First-principles data

Sr3Pu2O7 in Cmc2_1, orthorhombic | r2SCAN+rVV10 (remark: the magnetic order is undecided) | maximum on-site magnetic moment: 3.54 μ_B | magnetization: 0.48 T | ferromagnetic stabilization energy relative to the lowest competing magnetic order: 0.0 meV per magnetic atom
Cu18BeO in R3m, (0001) surface | r²SCAN | adsorption energy E_ads of H at the r2SCAN level: -0.32 eV | adsorption energy E_ads of Cl at the r2SCAN level: -1.22 eV | r²SCAN adsorption energy difference ΔE_H* − ΔE_Cl*: 0.90 eV
Hf2(CN2)N2 in P-3m1, trigonal, (10-11) facet | HSE06, as a correction to r2SCAN+rVV10 | ionisation energy (IE) of the most stable crystal face calculated with HSE06: 6.19 eV | HSE06 electron affinity: 2.62 eV
FeSbO3 in P2_1/c, monoclinic | r2SCAN+U | bulk modulus B: 52 GPa
HfCoRuGa in F-43m, cubic | r²SCAN | weighted surface energy of the Wulff shape: 2.42 J m-2 | particle flatness (Wulff model): 1 | crystal elongation from the Wulff construction: 1 | particle sphericity from the Wulff construction: 0.95 | E_f of a 5 nm nanoparticle: -0.267 eV/atom
Al2WO6 in P42/mnm | HSE06 | calculated direct band gap: 3.05 eV | bandgap calculated with spin–orbit coupling (SOC): 3.05 eV
Tl2GeO3 in P2_12_12_1, orthorhombic | r²SCAN | E_form: -1.28 eV/atom
CuPt2O3 in C2/m, monoclinic | r²SCAN (remark: the magnetic order is undecided) | net magnetic moment μ: 0.00 μB per atom
Nb3CN4 in P4_2/n, tetragonal, (310) facet | r²SCAN | specific surface energy: 0.05 J m-2
Ca2Ir2Al in Immm, orthorhombic, neutral vacancy on the Ca sublattice | r²SCAN | M_tot(with vacancy) − M_tot(pristine): 0.00 μ_B
Co4Pt20BP3 in P4/mmm | r²SCAN (remark: the magnetic order is undecided) | maximum on-site magnetic moment: 2.48 μ_B | magnetization: 0.00 T | abs(P(E_F)): 0.00 % | ferromagnetic stabilization energy relative to the lowest competing magnetic order: -2 meV per magnetic atom
Ag4SnGe3P4H12I12 in P1, triclinic | a search for surface states (r2SCAN) | semilocal-DFT surface bandgap: 1.84 eV
BeB2O4 in Cc, monoclinic | r2SCAN+U | calculated energy gap: 8.53 eV
Cs2ZnBe2Te4 in Ibam, orthorhombic | r2SCAN+rVV10 | E_form: -0.80 eV/atom
B2SO6 in C2 | r2SCAN+rVV10 | E_form: -1.94 eV/atom
RbCu9Sn4 in R-3m, rhombohedral | r2SCAN+rVV10 | E_form: 0.01 eV/atom